DFT results

compound	space group	system	theory	remark	result
tetragonal In4AlP4As (100)	I-4m2	4.1 Å film	HSE06 hybrid DFT	doubtful: it includes the strain energy of another functional's geometry	surface energy γ 0.56 J m-2
triclinic Si2Te2I	P-1	2D sheet, 1 layer	rVV10	-	E_vac − E_VBM 4.99 eV
4Hc-TaSe2	-	Ge-for-Se substitution (site 2 of 4), 12.5% Ge	MS2	-	density of states N(E) averaged over approximately EF ± 0.4 eV 0.606 states/eV per atom
monoclinic PbSnS2	P21/c	Al-for-Pb substitution, 1 in 8	DFT-LDA	doubtful: it includes the strain energy of another functional's geometry	substitutional energy 0.07 eV
Cu4Zn2SnGeSeS3Te4	Cm	-	optPBE-vdW	doubtful: it includes the strain energy of another functional's geometry	formation energy from the elements -0.29 eV/atom
tetragonal MgScNi (110)	P4/mmm	9.0 Å film	HSE06 hybrid DFT	-	density of states N(E) averaged over approximately EF ± 0.2 eV 0.563 states/eV per atom
monoclinic Ru2O5 (100)	C2/m	7.7 Å film	HSE06 hybrid DFT	-	density of states N(E) averaged over approximately EF ± 0.2 eV 0.356 states/eV per atom
monoclinic Zr4InN	P2/m	neutral N vacancy defect, 24-atom cell	r2SCAN meta-GGA	-	density of states N(E) averaged over approximately EF ± 0.4 eV 0.764 states/eV per atom